First-principles data

formula  case  functional  remark  reverse barrier (from the adsorbed products) [eV]
Si(111) with a monolayer of H (one on each outermost Si atom)  etch step (*Si)SiI3 + HI(g) → *SiH + SiI4(g) (HI breaking the last Si-Si back bond; once the site has reacted with 2 HI), supercell cross-section 1.15 nm²  HSE06-D3(BJ)//r²SCAN+rVV10 with a ωB97M-V cluster correction  r2SCAN+rVV10 missed its lab check on barriers; a lower path may exist; may include the relief of strain in an etched pit; other bonds change too  2.64
Cl-covered Si0.5Ge0.5(100) surface (2×1, 1 Cl on each dimer atom)  etch step (*Si)SiCl3 → *SiCl + SiCl2(g) (SiCl2 leaving; once the site has reacted with 2 Cl2), the Si whose bonds of 2.06 Å and 2.46 Å are severed, initially bonded to Cl (2.05, 2.05, 2.06 Å) and Si (2.46 Å), simulation cell of 1.22 nm²  r²SCAN+rVV10  this method missed its lab check on barriers; includes the strain of a crowded layer; may include the relief of strain in an etched pit; one random arrangement of the alloy  0.11